Formula; System; Theory; Remark; Result
Pca2₁ ZrO2 with Ba on 6.25% and Nb on 12.5% of the cation sites; fully relaxed, single Zr26Nb4Ba2O64 SQS; r2SCAN+rVV10; -; "O effective coordination number 3.1; average bond length of O 2.129 Å"
polar orthorhombic (Pca21) Hf0.75Zr0.25O2 with Mg on 6.25% of the cation sites and compensating vacancies on 3.12% of the O sites; stress-free, one quasi-random Hf23Zr7Mg2O62 cell; r2SCAN+rVV10; -; "O effective coordination number 3.4; average bond length of O 2.125 Å"
antipolar orthorhombic (Pbca) Hf0.5Zr0.5O2 with Al on 12.5% of the cation sites and compensating vacancies on 3.12% of the O sites; clamped to the polar phase's (111) plane at +2% biaxial strain, in its own lowest orientation, one quasi-random Hf14Zr14Al4O62 cell; r2SCAN+rVV10; -; "O effective coordination number 3.2; average bond length of O 2.102 Å"
monoclinic (P21/c) Hf0.5Zr0.5O2 with Sc on 3.12% of the cation sites and H on 1.56% of the anion sites; stress-free, one quasi-random Zr16Hf15ScO63H cell; r2SCAN+rVV10; -; "O effective coordination number 3.5; average bond length of O 2.134 Å; H effective coordination number 2.9; average bond length of H 2.137 Å"
nonpolar orthorhombic Pbcn polymorph of HfO2 in which Al occupies 12.5% and Si occupies 6.25% of the metal sites while vacancies on 3.12% of the O sites maintain electroneutrality; fully relaxed, single Hf26Al4Si2O62 SQS; r2SCAN+rVV10; -; "O effective coordination number 2.7; average bond length of O 2.002 Å"
tetragonal (P42/nmc) HfO2 co-doped with 12.5 at.% Y and 6.25 at.% W (cation basis); fully relaxed, single Hf26Y4W2O64 SQS; r2SCAN+rVV10; the tetragonal cell is distorted, and is tetragonal only on average; "O effective coordination number 3.2; average bond length of O 2.123 Å"
antipolar Pbca phase of ZrO2 with Ge and Sn substituted on 3.12% and 3.12% of the cation sites, respectively; fully relaxed, single Zr30GeSnO64 SQS; r2SCAN+rVV10; -; "O effective coordination number 3.4; average bond length of O 2.137 Å"